Computed values

formula & space group & system & theory & remark & result \\
\hline
clean Si(001)-2x1 with its in-plane lattice constant changed by +3.0% & - & neutral S atom on Si's site, periodic surface cell, 2.51 nm² & r2SCAN+rVV10 & this method missed its lab check; a bare dimer is flat rather than buckled in some state; on this stretched face a flat dimer may be lower; the dopant has lost some of that site's bonds; the reference's carrier lies at the surface, so it depends on that one's depth & segregation energy from the ninth atomic layer to the top atomic layer (negative if favourable) -2.82 eV; segregation energy from the ninth atomic layer to the third atomic layer (under a dimer row) (negative if favourable) -1.17 eV \\
a free-standing (100) film of 6 cation layers cut from polar orthorhombic (Pca21) Hf0.5Zr0.5O2 & - & polar axis c, Hf and Zr in alternate planes, 1×2 cell, bare, doped with 1 La for Hf and 1 F for O per 51 Å² cell, dopants in the middle layers & LDA on r2SCAN+rVV10 geometries & not checked against measurements & solution energy (taking up hexagonal La2O3 and HF and giving off monoclinic HfO2 and H2O) -0.517 eV per La \\
anatase TiO2 & I41/amd & Ni substitutional on Ti (NiTi), spin magnetic moments of 1 and 0 μB in charge states +1 and 0, respectively & HSE06 + one-dimensional multiphonon theory & the same atoms are lower as another defect; a lower electronic state was found; the host also self-traps holes; from an extrapolated curve; such values missed their lab check badly, and real capture can be far faster & direct multiphonon capture cross-section at 300 K (hole capture at charge 0) 3e-15 cm²; direct multiphonon capture cross-section at 150 K (hole capture at charge 0) 3.8e-15 cm²; direct multiphonon capture cross-section at 450 K (hole capture at charge 0) 2.7e-15 cm²; direct multiphonon capture coefficient at 300 K (hole capture at charge 0) 2.9e-08 cm³/s; activation energy of the capture cross-section near 300 K (hole capture at charge 0) -0.01 eV \\
pristine GaAs(110) & - & etch step F2(g) → F (on 1 As) + F (on 1 Ga) (F2 breaking its F-F bond), supercell cross-section 1.35 nm² & HSE06-D3(BJ)//r2SCAN+rVV10 & not checked against measurements & reaction energy (from the separated reactants to the product) -6.09 eV \\
bare Mo(110) & - & band of the Si-H stretch of SiH bonded to four Mo (one mode per cell) at the reacting site after the step SiH3* → SiH2* + H* (earlier: SiH4 dissociates at its bond to H), 1.1 nm² cell & DFT-PBEsol & the product may have lower forms & mean length of the stretching bonds 1.501 Å \\
monoclinic HfO2 & - & complex of a Sc substitutional on Hf and Cu in an interstitial position (Sc_Hf–Cu_i), charge 0, atom: O with 1 Cu at 2.05 Å, 3 Hf at 2.18 to 2.28 Å and 1 Sc at 2.28 Å, 2.0 Å from the defect & PBEsol ΔSCF on r2SCAN geometries & such values missed their lab check & core-level O 1s binding-energy shift (relative to the same site in the perfect crystal) 0.09 eV; core-level O 1s binding-energy shift (relative to the mean over O's sites in the perfect crystal) 0.33 eV \\
cubic TaN & Fm-3m & free-standing (111) slab, 2.92 nm thick,, 23 atomic layers, symmetric Ta termination & DFT (r2SCAN) & this method missed its lab check on elements' work functions & work function 4.98 eV \\
missing O atom with N added, near the boundary of amorphous SiO2 on amorphous InGaZnO4 & - & 0.3 Å into the a-SiO2 from interface 1 & hybrid DFT (HSE06) & one site in one model; a metastable level; the passivant doesn't stay bonded at the defect; the defect moves or rebonds away from this site; a nearby site is lower; a lower state of another sort isn't counted; includes a wider rearrangement of the stack; an unsure charge correction; its depth differs with its charge; this method missed its lab check & transition level above valence band of amorphous InGaZnO4 (+5/+4) 2.29 eV \\
reaction Ru(cymene)(tmm)* → Ru(cymene)* + tmm* on Ru(0001) precovered with 5.0 O per nm² & - & 1.59 nm² cell, cymene: p-cymene, tmm: trimethylenemethane & harmonic transition-state theory on RPBE//rev-vdW-DF2 & the path may rise further; any barrier to entering the layer is left out; only an estimate, as no saddle converged; may be too fast, as any rise to the separated fragments isn't counted & log10 of the reaction probability per collision from the gas (300 °C, if the layer doesn't block it) -22.9 \\
elementary step CH2N* → HCN* + H* on the Al/Cu-terminated η2-CuAl(001) surface, with cell axes ordered b < c < a & - & - & optB88-vdW//rev-vdW-DF2 & not checked against measurements & reaction energy (each species adsorbed separately) 0.51 eV \\
2H-MoTe2 (space group P63/mmc) with Ta replacing 2% of the Mo atoms (2.6×10²⁰ cm⁻³) & - & bulk layered structure, periodically repeated neutral impurities, r2SCAN+rVV10 lattice of the pure host, spin-orbit coupling not included & r2SCAN on r2SCAN+rVV10 geometries & not checked against measurements; the sampled k-points may miss some valleys & Fermi level below the valence band edge (undoped host with as many holes in jellium) 0.096 eV \\
BN & F-43m & Ni on B's site, charge +1, spin 1, about Cs symmetry, nucleus: N with 3 B at 1.55 to 1.56 Å and 1 Ni at 1.77 Å, 1.77 Å from the atom with the most spin & r2SCAN on HSE06 geometries & in a test radical the isotropic part was over 25% off the all-electron value & isotropic ¹⁴N hyperfine coupling a 1.87 MHz; axial ¹⁴N hyperfine coupling b (A∥ = a + 2b) -1.17 MHz \\
polar orthorhombic (Pca21) Hf0.5Zr0.5O2 with Ba on 3.12% of the cation sites and compensating vacancies on 1.56% of the O sites & - & (111) film at -2% biaxial strain, one quasi-random Zr16Hf15BaO63 cell, uniform polarization reversal with oxygen crossing the cation planes, through Pbcm & DFT (LDA) & not checked against measurements & switching barrier 122.3 meV per formula unit; energy of the reversed state relative to the start, with the dopants left in place -5.3 meV per formula unit; spontaneous polarization (half the charge switched along c) 61.5 μC/cm² \\
a 5-atom Co cluster on bare Si(100), with buckled dimers (p(2×2)) & - & lowest form found, unreacted with the surface & r2SCAN+rVV10 & this method missed its lab check; an atom lies within the surface; may include a change of the surface itself; the intact adatom is only metastable; rests on an intact structure that is metastable against reacting with the surface & energy to detach one atom as an isolated adatom 0.29 eV \\
a-InGaZnO (In:Ga:Zn = 1:4:1) & - & O atom (bonded to 2 Ga and 1 Zn at 1.81 to 1.94 Å) (the lower in coupling of 2 such), melt-quench model no. 4, without defects & DFT (r2SCAN) & such values missed their lab check; a learned potential made the glass & quadrupole coupling C_Q of ¹⁷O 4.85 MHz; field-gradient asymmetry η 0.62 \\
4H-SiC & P63mc & complex of C on the Si site and C on the Si site (CSi–CSi), ground-state configuration in each charge state & hybrid DFT (HSE06) & the pair may not be bound; not checked against measurements & lowest principal value of the elastic dipole (positive if it expands the crystal) (charge 0) -30.2 eV; middle principal value of the elastic dipole (positive if it expands the crystal) (charge 0) -28.6 eV; highest principal value of the elastic dipole (positive if it expands the crystal) (charge 0) -27.7 eV \\